DFT results

Calculations on (benzene)(1,3-cyclohexadiene)ruthenium adsorbed on a full inhibitor layer of (dimethylamino)trimethylsilane (bound by SiMe3(NMe2) + H* → SiC3H9* + C2H7N; 2.8 per nm²), less one molecule per cell, on amorphous SiO2 with 4.1 OH per nm² (1.45 nm² cell) with transition-state theory on optB88-vdW//r2SCAN+rVV10 (remark: not checked against measurements; one patch of a glass that a learned potential made; the slab has a lower form; with estimated vibrations) yield an Arrhenius E_a for molecular desorption at 250 °C of 0.80 eV, a log10 k_des (k_des in s⁻¹) for desorption of the intact molecule at 150 °C of 8.4, a log10 k_des (k_des in s⁻¹) for desorption of the intact molecule at 250 °C of 10.2 and a log10 k_des (k_des in s⁻¹) for desorption of the intact molecule at 350 °C of 11.4.